formula; system; method; remark; Zn 2p BE shift vs. mean Zn BE of the defect-free film [eV]
reduced-density amorphous InGaZnO4 (ρ = 5.53 g cm⁻³); "Zn atom (neighbours O at 1.92, 1.99, 2.02 and 2.22 Å; nearest metal In at 2.95 Å), defect-free, quenched sample 2"; LAK ΔSCF on r²SCAN geometries; "not checked against measurements; a learned potential made the glass"; 0.01